{"compound": "monoclinic BiSbTe3", "space_group": "P2/m, No. 10", "system": "Pd_Bi, alloy with ordered site occupancies", "method": "DD-RSH-CAM", "nearest-neighbour Pd–Te distance, charge state 0 [angstrom]": 2.71, "displacement of Pd from the lattice site in charge state 0 [angstrom]": 0.29, "nearest-neighbour Pd–Te distance, charge state -1 [angstrom]": 2.67, "displacement of Pd from the lattice site in charge state -1 [angstrom]": 0.25, "nearest-neighbour Pd–Te distance, charge state -2 [angstrom]": 2.79, "displacement of Pd from the lattice site in charge state -2 [angstrom]": 0.15}